DFT results

PBEsol predicts that Zr₃Sn in Fm3̄m ([111] axis strained uniaxially by +4.5%) has a density of electronic states g(E) within roughly 0.2 eV on either side of the Fermi level of 1.470 states/eV per atom, an average electron speed at the Fermi level of 2.145 10⁵ m/s, an elastic strain energy of 16.99 meV atom⁻¹ and a stress along the uniaxial loading direction (positive for tension) of 5.481 GPa. r2SCAN+rVV10 gives antimony arsenide in R3m (remark: doubtful) a density of electronic states g(E) within roughly 0.2 eV on either side of the Fermi level of 0.064 states/eV per atom. PBE gives nickel monoaluminide in R3̄m a density of electronic states g(E) within roughly 0.2 eV on either side of the Fermi level of 0.405 states/eV per atom, an average electron speed at the Fermi level of 6.278 10⁵ m/s and an energy per atom referenced to the P213 structure of 217.9 meV atom⁻¹. PBE predicts that gallium-I has a density of electronic states g(E) within roughly 0.2 eV on either side of the Fermi level of 0.216 states/eV per atom. PBE gives HfW₄C₅ in R3̄m (in the HfTa₄C₅ lattice) (remark: doubtful) a density of electronic states g(E) within roughly 0.2 eV on either side of the Fermi level of 0.426 states/eV per atom. LDA gives Si5Ge2Sn3 in R3m (remark: doubtful) a density of electronic states g(E) within roughly 0.2 eV on either side of the Fermi level of 0.110 states/eV per atom. r2SCAN predicts that SnCuO2 in Pm (at 1.5 GPa) has a density of electronic states g(E) within roughly 0.2 eV on either side of the Fermi level of 0.247 states/eV per atom and an average electron speed at the Fermi level of 4.186 10⁵ m/s. PBEsol predicts that NbMoRuCo in Pmmm has a density of electronic states g(E) within roughly 0.2 eV on either side of the Fermi level of 1.068 states/eV per atom and an average electron speed at the Fermi level of 4.496 10⁵ m/s. PBEsol predicts that In3Bi in Fm-3m has a density of electronic states g(E) within roughly 0.2 eV on either side of the Fermi level of 0.548 states/eV per atom. PBE predicts that ordered Ta₀.₅Nb₁.₅CN in C2/m has a density of electronic states g(E) within roughly 0.2 eV on either side of the Fermi level of 0.350 states/eV per atom. PBEsol gives ordered Ga₁.₅Al₀.₅NAs in P4̄m2 (remark: doubtful) a density of electronic states g(E) within roughly 0.2 eV on either side of the Fermi level of 0.012 states/eV per atom. r2SCAN predicts that Zr₂Ti₂NbN₅ in Immm (-1.5% equibiaxial strain in (100)) has a density of electronic states g(E) within roughly 0.2 eV on either side of the Fermi level of 0.406 states/eV per atom, an elastic strain energy of 8.601 meV atom⁻¹ and a mean in-plane stress (negative in compression) of -8.312 GPa. WC predicts that Co₃Pd in P6̄m2 has a density of electronic states g(E) within roughly 0.2 eV on either side of the Fermi level of 0.977 states/eV per atom, an average electron speed at the Fermi level of 2.996 10⁵ m/s, a spin polarization near EF of -67.99 % and a highest spin moment of any atom of 1.721 μB. r2SCAN+rVV10 gives ZrTi₂Si₂Ge in Cmmm a density of electronic states g(E) within roughly 0.2 eV on either side of the Fermi level of 0.498 states/eV per atom. PBE predicts that W₂CrN₃ in P6̄m2 (remark: not the ground state) has a density of electronic states g(E) within roughly 0.2 eV on either side of the Fermi level of 0.753 states/eV per atom, a spin polarization near EF of 42.71 %, a highest spin moment of any atom of 1.682 μB, an orientationally averaged unscreened plasma frequency of 3.911 eV, a Drude ħω_p (ab-plane component) of 3.870 eV and a directionally averaged resistivity–mean free path product of 10.33 10⁻¹⁶ Ω m². PBE predicts that a sheet of TiSnS₄ (under an in-plane biaxial strain of -1.5%) has a density of electronic states g(E) within roughly 0.2 eV on either side of the Fermi level of 0.130 states/eV per atom, an elastic strain energy of 4.484 meV atom⁻¹ and an avg. in-plane σ2D (tension > 0) of -1.304 N/m. PBE+SOC gives L12 ScPd3 in Pm-3m (on the lattice of LuPd3) a density of electronic states g(E) within roughly 0.2 eV on either side of the Fermi level of 0.648 states/eV per atom and an average electron speed at the Fermi level of 3.662 10⁵ m/s. LDA gives Pd₃Au₅ in P4mm a density of electronic states g(E) within roughly 0.2 eV on either side of the Fermi level of 0.588 states/eV per atom. LDA gives AlB3N2Sb2 in P3m1 a density of electronic states g(E) within roughly 0.2 eV on either side of the Fermi level of 0.207 states/eV per atom. r2SCAN gives GeSc₂Se₂Te₂ in R3m a density of electronic states g(E) within roughly 0.2 eV on either side of the Fermi level of 0.193 states/eV per atom. PBEsol gives Na₆CSe in R3̄m a density of electronic states g(E) within roughly 0.2 eV on either side of the Fermi level of 0.478 states/eV per atom. LDA predicts that titanium in P6/mmm has a density of electronic states g(E) within roughly 0.2 eV on either side of the Fermi level of 0.984 states/eV per atom and an average electron speed at the Fermi level of 2.321 10⁵ m/s. PBE predicts that LiAu2Sb2 in I4/mmm (at 1 GPa) has a density of electronic states g(E) within roughly 0.2 eV on either side of the Fermi level of 0.296 states/eV per atom. vdW-DF gives WReSe₃Te in P3m1 (at 6 GPa) a density of electronic states g(E) within roughly 0.2 eV on either side of the Fermi level of 0.566 states/eV per atom. PBE predicts that PdPtCo₂O₄ in C2/m has a density of electronic states g(E) within roughly 0.2 eV on either side of the Fermi level of 0.212 states/eV per atom. PBE gives MnCu₃ in Cmmm (remark: not the ground state) a density of electronic states g(E) within roughly 0.2 eV on either side of the Fermi level of 0.454 states/eV per atom, an average electron speed at the Fermi level of 4.526 10⁵ m/s, a spin polarization near EF of -35.64 % and a highest spin moment of any atom of 3.375 μB. LDA gives Zr₃STe₅ in P3m1 a density of electronic states g(E) within roughly 0.2 eV on either side of the Fermi level of 0.306 states/eV per atom. LDA predicts that VMoC₂ in P4/mmm has a density of electronic states g(E) within roughly 0.2 eV on either side of the Fermi level of 0.531 states/eV per atom and an average electron speed at the Fermi level of 5.692 10⁵ m/s. PBE predicts that NbAlN2 in P-3m1 has a density of electronic states g(E) within roughly 0.2 eV on either side of the Fermi level of 0.262 states/eV per atom. PW91 gives PtPd₃Si₄ in Pm a density of electronic states g(E) within roughly 0.2 eV on either side of the Fermi level of 0.290 states/eV per atom. LDA gives PdNiSi2 in P21/m (on the lattice of PdNiGe2) a density of electronic states g(E) within roughly 0.2 eV on either side of the Fermi level of 0.365 states/eV per atom. PBEsol gives Fe₂PtNi₅ in Pmmm a density of electronic states g(E) within roughly 0.2 eV on either side of the Fermi level of 0.791 states/eV per atom, a spin polarization near EF of -56.73 % and a highest spin moment of any atom of 2.927 μB.